First-principles data

When Ge on Si's site near the interface of HfO2/SiO2 on Si(001) (0.7 Å into the amorphous SiO2 from interface 2, the first interface of SiO2 with HfO2, at a site bonded to 4 O) is calculated with HISS (remark: one site in one model; shallow levels aren't counted; includes a wider rearrangement of the stack), the stable charge state q for E$_{F}$ = E$_{V}$ (Si) is 0.00 e and the q at E$_{F}$ = E$_{CBM}$ of Si is -2 e.